oxygen vacancy with incorporated hydrogen near the interface between amorphous HfO2 and the amorphous SiO2 beneath it, z = 5.5 Å into amorphous SiO2, with z = 0 at interface 1 by DFT-HSE06 (remark: one site in one model; a metastable level; the passivant doesn't stay bonded at the defect; this method missed its lab check) → +3/+2 CTL referenced to the VBM of amorphous HfO2 2.29 eV